DFT results

PBEsol gives a thin film exposing the (100) face of AlGeMn (about 8 Å thick, with Cr for the outermost Mn) a magnetic moment per atom of 0.74 Bohr magnetons per atom.